Task: estimate the PBEsol on r2SCAN geometries result for a Be substitutional on Ru in Ru2Al3 in I4/mmm (chemical potentials bounded by the elemental phases or spontaneous vacancy formation, competing compounds not considered) (remark: not checked against measurements).
Answer: solution energy (Ru-rich, Be from bulk Be) 1.83 eV and solution energy (Al-rich, Be from bulk Be) 0.15 eV

Q: What does r2SCAN+rVV10 on rescaled r2SCAN geometries give for a H interstitial in NbB2 in P6/mmm (energetically preferred site, H with 1 neighboring B, referenced to H2 gas) (remark: not checked against measurements; the real crystal is probably full of vacancies, unlike this ideal one)?
A: The solution energy (without zero-point energy) is 2.33 eV and the solution energy (with zero-point energy from r2SCAN) is 2.43 eV.

Q: What does DD-PBE0 on r2SCAN geometries give for an interstitial Ti solute atom in hydrogenated amorphous silicon carbonitride SiCN:H (21% H) (net charge +2, Fermi energy at midgap, cell average over ground-state sites) (remark: not checked against measurements; the glass is a bond-switching model; the guest binds to a flaw of the glass in some cells)?
A: The solution energy (against a free Ti atom) is -5.34 eV.

Task: estimate the optB86b-vdW on r2SCAN geometries result for a Ti substitutional on Al in RhAl in Pm-3m (remark: not checked against measurements).
Answer: solution energy (against bulk Ti and bulk Al) 0.43 eV

Q: What does r2SCAN+rVV10 on rescaled r2SCAN geometries give for interstitial Br in RuSi in Pm-3m (most stable site, Br taken from HBr with release of H2) (remark: not checked against measurements; the small cell strains the interstitial, raising its energy)?
A: The solution energy (without zero-point energy) is 11.36 eV and the solution energy (with zero-point energy from r2SCAN) is 11.38 eV.

Task: estimate the r2SCAN+rVV10 on rescaled r2SCAN geometries result for N trapped at a vacancy of Si in Mo3Si in Pm-3n (N next to 4 Mo, one Mo atom moved from its own site to a site of Si, including the vacancy's formation, N taken from N2 gas, removed Si referred to the pure element) (remark: not checked against measurements).
Answer: solution energy (without zero-point energy) 3.95 eV and solution energy (with zero-point energy from r2SCAN) 3.97 eV

Task: estimate the PBEsol on r2SCAN geometries result for an Os substitutional on Ni in Ni2Al3 in P-3m1 (remark: not checked against measurements).
Answer: solution energy (against bulk Os and bulk Ni) 1.18 eV

Task: estimate the PBE0-D3(BJ) on r2SCAN+rVV10 geometries result for one NH3 molecule in GeSe2 in the amorphous state (energetically preferred site in one glass model, centered 2.51 Å from the nearest atom of the unperturbed network, closest approach N–Se at 2.71 Å) (remark: not checked against measurements; a learned potential made the glass; counted from a lower form of the glass).
Answer: solution energy (from the free gas, negative if bound) -0.66 eV

Q: What does RPBE on r2SCAN geometries give for a Ga substitutional on Ir in IrO2 in P42/mnm (chemical potentials bounded by the elemental phases or spontaneous vacancy formation, competing compounds not considered) (remark: not checked against measurements)?
A: The solution energy (Ir-rich, Ga from bulk Ga) is -2.59 eV and the solution energy (O-rich, Ga from bulk Ga) is -4.42 eV.

Q: What does optB86b-vdW on r2SCAN geometries give for a Li substitutional on Zr in ZrSi2 in Cmcm (chemical potentials bounded by the elemental phases or spontaneous vacancy formation, competing compounds not considered) (remark: not checked against measurements)?
A: The solution energy (Zr-rich, Li from bulk Li) is 2.36 eV and the solution energy (Si-rich, Li from bulk Li) is 0.35 eV.

Q: What does RPBE on rescaled r2SCAN geometries give for a B interstitial in VSi2 in P6222 (energetically preferred site, surrounded by 4 Si and 4 V, B chemical potential from rhombohedral α-B) (remark: not checked against measurements)?
A: The solution energy (without zero-point energy) is 1.31 eV.

Task: estimate the optB86b-vdW on r2SCAN geometries result for a Ru substitutional on Ni in NiSi2 in Fm-3m (chemical potentials bounded by the elemental phases or spontaneous vacancy formation, competing compounds not considered) (remark: not checked against measurements).
Answer: solution energy (Ni-rich, Ru from bulk Ru) -0.39 eV and solution energy (Si-rich, Ru from bulk Ru) -1.38 eV